Computed values

According to HSE06 hybrid DFT, the tetragonal Hg2 Mg1 Se1 Te2(100) surface (No. 119) (9.2 Å slab) has a calculated band gap of 1.55 eV. At the HSE06@PBE level, SiGeO4 (C2221) shows a calculated band gap of 6.32 eV. At the r2SCAN meta-GGA level, cubic Si1 Ti1 (No. 225) shows a calculated band gap of 0.00 eV. As measured, Si1 Ti1 (Pnma) has a band gap of 0 eV (metallic, no gap). According to HSE06 hybrid DFT, zinc-blende AlAs (No. 216) has a calculated band gap of 2.28 eV. Experiment gives it a band gap of 2.16 eV (approximate). According to HSE06 hybrid DFT, orthorhombic ordered Si0.5Ge0.5 (No. 44) has a calculated band gap of 1.03 eV. When Si0.5Ge0.5 (alloy, amorphous) is measured, the optical gap is 1.45 eV (film, hydrogenated a-Si,Ge:H, about 50 at.% Ge, glow discharge, Tauc plot). At the HSE06@PBE level, an isolated sheet of orpiment (As2S3) (1-layer-thick film) shows a calculated band gap of 3.18 eV. When bulk As2S3 (monoclinic, P21/c) is measured, the band gap is 2.5 eV. According to HSE06@PBE, the c-Si(001) surface (16.3-Å-thick slab passivated with hydrogen) has a calculated band gap of 1.52 eV. As measured, bulk Si (Fd-3m) has a band gap of 1.1 eV (bulk). At the PBE+D4 level, the orthorhombic B1 In2(001) surface (No. 58) (3.8 Å slab) shows a calculated band gap of 0.00 eV.